PBE run on Au2Cu2In3Sn (Pmm2) finished: density of states N(E) averaged over approximately EF ± 0.2 eV = 0.332 states/eV per atom
rev-vdW-DF2 run on CuO (Cmce), -2.4% (001) biaxial strain finished: density of states N(E) averaged over approximately EF ± 0.2 eV = 0.813 states/eV per atom, E_strain = 7.490 meV per atom, direction-averaged in-plane stress σip (positive for tension) = -4.647 GPa
TPSS run on Sb2AlP3 (P-6m2) finished: density of states N(E) averaged over approximately EF ± 0.2 eV = 0.309 states/eV per atom
LDA run on TaZrSe3Te (P3m1), keeping the TaMoSe3Te lattice finished: density of states N(E) averaged over approximately EF ± 0.2 eV = 0.747 states/eV per atom
PBEsol run on TiMo2Si6 (C222) finished: density of states N(E) averaged over approximately EF ± 0.2 eV = 0.389 states/eV per atom
r2SCAN run on L12 AgAu3 (Pm-3m), (001) in-plane biaxial strain of +1.5%, no out-of-plane cell relaxation finished: density of states N(E) averaged over approximately EF ± 0.2 eV = 0.268 states/eV per atom, mean Fermi speed = 10.48 10⁵ m/s, E_strain = 6.691 meV per atom, direction-averaged in-plane stress σip (positive for tension) = 3.926 GPa
r2SCAN run on Si4CSn3 (Pm), at a pressure of 2 GPa (remark: doubtful: the k-mesh, or the interpolation on it, may be too coarse) finished: density of states N(E) averaged over approximately EF ± 0.2 eV = 0.184 states/eV per atom
revPBE run on PdNi3 (C2/m), uniaxial [001] strain of +2.4% finished: density of states N(E) averaged over approximately EF ± 0.2 eV = 1.689 states/eV per atom, spin polarisation in the vicinity of the Fermi level = -80.43 %, largest local magnetic moment (spin contribution) = 0.747 Bohr magnetons
PBE run on Pt2Si3 (P63/mmc), +2% uniaxial strain along [1-100], other dimensions held finished: density of states N(E) averaged over approximately EF ± 0.2 eV = 0.316 states/eV per atom, E_strain = 4.002 meV per atom, stress along the uniaxial loading direction (positive for tension) = 3.917 GPa
rev-vdW-DF2 run on SnV2CGe2 (P3m1) finished: density of states N(E) averaged over approximately EF ± 0.2 eV = 0.750 states/eV per atom
LDA run on Sn2TiNbO6 (P4/mmm) finished: density of states N(E) averaged over approximately EF ± 0.2 eV = 0.269 states/eV per atom
PW91 run on B1 LaS finished: density of states N(E) averaged over approximately EF ± 0.2 eV = 0.587 states/eV per atom, mean Fermi speed = 6.861 10⁵ m/s
PBE run on CaHfH6 (R-3m), keeping the SrHfH6 lattice finished: density of states N(E) averaged over approximately EF ± 0.2 eV = 0.059 states/eV per atom
optB86b-vdW run on BaZrTe3 (P63/mmc) finished: density of states N(E) averaged over approximately EF ± 0.2 eV = 0.395 states/eV per atom
BLYP run on WPdGe (P-62m) finished: density of states N(E) averaged over approximately EF ± 0.2 eV = 0.705 states/eV per atom
PBEsol run on Sn3Ge (C2/m) finished: density of states N(E) averaged over approximately EF ± 0.2 eV = 0.450 states/eV per atom
PBE run on LiAg3 (I4/mmm), +1% (001) biaxial strain finished: density of states N(E) averaged over approximately EF ± 0.2 eV = 0.290 states/eV per atom, mean Fermi speed = 10.84 10⁵ m/s, E_strain = 0.684 meV per atom, direction-averaged in-plane stress σip (positive for tension) = 0.471 GPa
PBE run on In2SbBi (P21/m) finished: density of states N(E) averaged over approximately EF ± 0.2 eV = 0.297 states/eV per atom
LDA run on ZrWN2 (P-6m2), at a pressure of 4 GPa finished: density of states N(E) averaged over approximately EF ± 0.2 eV = 0.211 states/eV per atom, mean Fermi speed = 2.878 10⁵ m/s
PBEsol+D3(BJ) run on ZnSnAs2 (R3m) finished: density of states N(E) averaged over approximately EF ± 0.2 eV = 0.063 states/eV per atom, energy difference ΔE with respect to the I-42d phase = 32.57 meV per atom
SCAN run on ZrV3N4 (R-3m), at a pressure of 2 GPa (remark: doubtful) finished: density of states N(E) averaged over approximately EF ± 0.2 eV = 0.708 states/eV per atom
vdW-DF2 run on NbO2 (Fm-3m) finished: density of states N(E) averaged over approximately EF ± 0.2 eV = 1.353 states/eV per atom, mean Fermi speed = 1.595 10⁵ m/s, energy difference ΔE with respect to the C2/m phase = 228.9 meV per atom
r²SCAN+rVV10 run on CuGe2SnO5 (P3m1), +1.5% (0001) biaxial strain finished: density of states N(E) averaged over approximately EF ± 0.2 eV = 0.230 states/eV per atom, spin polarisation in the vicinity of the Fermi level = -39.75 %, largest local magnetic moment (spin contribution) = 0.156 Bohr magnetons
LDA run on RuPt2NiSi2 (R-3m), at 10 GPa finished: density of states N(E) averaged over approximately EF ± 0.2 eV = 0.817 states/eV per atom
PBE run on MgHfFe2Pt2 (Imm2), +2% (001) biaxial strain finished: density of states N(E) averaged over approximately EF ± 0.2 eV = 0.726 states/eV per atom, spin polarisation in the vicinity of the Fermi level = -30.25 %, largest local magnetic moment (spin contribution) = 2.475 Bohr magnetons, E_strain = 8.997 meV per atom, direction-averaged in-plane stress σip (positive for tension) = 4.519 GPa
PW91 run on ZrZnP (P-62m), keeping the ZrCoP lattice finished: density of states N(E) averaged over approximately EF ± 0.2 eV = 0.463 states/eV per atom
PBEsol run on Co3RhAl4 (Im-3m), -2.25% (110) biaxial strain finished: density of states N(E) averaged over approximately EF ± 0.2 eV = 0.391 states/eV per atom
r2SCAN run on B2 TiRu (Pm-3m), -1.6% (001) biaxial strain finished: density of states N(E) averaged over approximately EF ± 0.2 eV = 0.228 states/eV per atom, mean Fermi speed = 7.591 10⁵ m/s, E_strain = 13.11 meV per atom, direction-averaged in-plane stress σip (positive for tension) = -8.572 GPa
PBE run on TaWMo2P4 (Cm), +1% (100) biaxial strain finished: density of states N(E) averaged over approximately EF ± 0.2 eV = 0.526 states/eV per atom, E_strain = 4.086 meV per atom, direction-averaged in-plane stress σip (positive for tension) = 4.415 GPa
LDA run on Ag3CuIn4 (Pmm2) finished: density of states N(E) averaged over approximately EF ± 0.2 eV = 0.352 states/eV per atom
LDA run on SrCu2O3 (Cmmm), at 3 GPa finished: density of states N(E) averaged over approximately EF ± 0.2 eV = 0.296 states/eV per atom
PBEsol run on Ga2ScSbSe2Te4, sheet finished: density of states N(E) averaged over approximately EF ± 0.2 eV = 0.288 states/eV per atom